DFT results

* substitutional aluminum (Al_Ga) with additional hydrogen near the a-SiO$_{2}$/a-InGaZnO$_{4}$ heterointerface, 0.3 Å into the a-InGaZnO$_{4}$ from interface 1: hybrid DFT (HSE06) (remark: one site in one model; not checked against measurements) H binding energy relative to interstitial H 6.0 Å into a-InGaZnO$_{4}$, positive if bound, E$_{F}$ at the VBM of a-InGaZnO$_{4}$ 0.17 eV, hydrogen binding energy with respect to interstitial H 6.0 Å into amorphous InGaZnO$_{4}$ (positive = bound), Fermi level in the middle of the amorphous InGaZnO$_{4}$ band gap 0.17 eV, energy to release H to an interstitial site 6.0 Å into amorphous InGaZnO$_{4}$, Fermi level at the CBM of amorphous InGaZnO$_{4}$ 0.17 eV